Compound  Case  Theory  Remark  Initial-state Ga 1s binding-energy shift (relative to its element's mean in the defect-free film) [eV]  Initial-state Ga 1s binding-energy shift (relative to the same atom without the defect) [eV]
non-crystalline InGaZnO<sub>4</sub>  Ga atom (bonded to 4 O; to 5 O without the defect; 2.48 Å from the defect) at an O vacancy (charge 0; the missing O was bonded to 2 Ga and 1 Zn; nearest metals Ga at 1.3 Å, Zn at 1.9 Å, Ga at 2.5 Å, Ga at 3.1 Å and Zn at 3.4 Å)  DFT (r2SCAN)  not checked against measurements; a learned potential made the glass; with the core hole its sign may differ  0.42  0.27